Calculated properties

Crystal; Space group; System; Functional; Remark; Result
monoclinic In4AlGaN6; Cm; -; r²SCAN; -; harmonic mean of the directional hole effective masses 0.276 m0
HfSi3O8; C2; -; PBEsol+U; doubtful; harmonic mean of the directional hole effective masses 2.101 m0
YGa2InN4; P2/m; -; GGA-PBEsol; doubtful: the gap is so narrow that the bands may be inverted; harmonic mean of the directional hole effective masses 0.512 m0
BaAl2TiO6; P4/mmm; -; GGA-PBE; -; harmonic mean of the directional hole effective masses 1.744 m0
B1 AgCl; -; -; GGA-PBE; -; harmonic mean of the directional hole effective masses 0.732 m0
WTe2; -; sheet; GGA-PBE; -; "harmonic mean of the directional hole effective masses 0.422 m0; average in-plane Young's modulus of the sheet 85.40 N/m"
orthorhombic MgZn3O4; Pmm2; -; GGA-PBE; doubtful; harmonic mean of the directional hole effective masses 0.625 m0
monoclinic Mg4ZnO5; C2/m; -; r²SCAN; -; harmonic mean of the directional hole effective masses 1.259 m0